Q: What does DFT (r2SCAN) give for O-doped Σ19 (116)[1-10] symmetric tilt grain boundary in bcc Mo (substituting for Mo 2.0 Å from the boundary plane, one solute atom per 0.61 nm²) (remark: this method missed its lab check; the solute relaxes over 1 Å off that site)?
A: The solute segregation energy, referenced to an interstitial site in bulk Mo (negative values favour segregation) is -1.53 eV.